* P-4m2 InGaSb2(112) [zincblende (110)]/Fm-3m ZrO2(110) junction: r2SCAN+rVV10 with HSE06 band edges valence band offset ΔE_v (positive if lower in ZrO2) 3.44 eV, conduction band offset ΔE_c (positive if lower in ZrO2) -1.44 eV
* P-3m1 CaMg2As2(0001)/I4_1/a CaMoO4(001) junction: r2SCAN+rVV10 with HSE06 band edges valence band offset ΔE_v (positive if lower in CaMoO4) 4.47 eV, conduction band offset ΔE_c (positive if lower in CaMoO4) 1.49 eV
* Fm-3m PbS(100)/P4_2/mnm MgSb2O6(100) junction: r2SCAN+rVV10 with HSE06 band edges valence band offset ΔE_v (positive if lower in MgSb2O6) 3.77 eV
* I4/mcm RbN3(001) on Imma Zn2SnO4(001) [spinel (100)]: r2SCAN+rVV10 with HSE06 band edges valence band offset ΔE_v (positive if lower in Zn2SnO4) -0.32 eV, conduction band offset ΔE_c (positive if lower in Zn2SnO4) 2.43 eV
* P-3m1 BaMg2Sb2(0001)/P4/nmm BaZrN2(001) junction: r2SCAN+rVV10 with HSE06 band edges valence band offset ΔE_v (positive if lower in BaZrN2) 1.03 eV, conduction band offset ΔE_c (positive if lower in BaZrN2) 0.21 eV
* P6_3/mmc WS2(0001)/F-43m AlAs(110) junction: r2SCAN+rVV10 with HSE06 band edges valence band offset ΔE_v (positive if lower in AlAs) 0.22 eV, conduction band offset ΔE_c (positive if lower in AlAs) -0.25 eV
* P-4m2 Ga2AsP(100) [zincblende (110)]/F-43m ZnS(110) junction: r2SCAN+rVV10 (remark: not checked against measurements) valence band offset ΔE_v (positive if lower in ZnS) 1.20 eV, conduction band offset ΔE_c (positive if lower in ZnS) -0.11 eV
* P63mc InN(11-20) on F-43m CdS(110): r2SCAN+rVV10 with HSE06 band edges valence band offset ΔE_v (positive if lower in CdS) 0.16 eV, conduction band offset ΔE_c (positive if lower in CdS) -1.26 eV
* I-42d SiO2(001)/Pnma Ca2Sn(100) junction: r2SCAN+rVV10 with HSE06 band edges valence band offset ΔE_v (positive if lower in Ca2Sn) -6.71 eV, conduction band offset ΔE_c (positive if lower in Ca2Sn) 0.74 eV
* R-3 CaSnO3(01-12)/Fd-3m Si(110) junction: r2SCAN+rVV10 with HSE06 band edges valence band offset ΔE_v (positive if lower in Si) -3.46 eV, conduction band offset ΔE_c (positive if lower in Si) 0.23 eV
* P-6m2 InSe(0001)/R3m MoS2(0001) junction: r2SCAN+rVV10 with HSE06 band edges valence band offset ΔE_v (positive if lower in MoS2) 0.04 eV, conduction band offset ΔE_c (positive if lower in MoS2) -0.26 eV
* P-43m Cu3TaS4(100) on Fm-3m LuN(100): r2SCAN+rVV10 with HSE06 band edges valence band offset ΔE_v (positive if lower in LuN) -1.32 eV, conduction band offset ΔE_c (positive if lower in LuN) 0.47 eV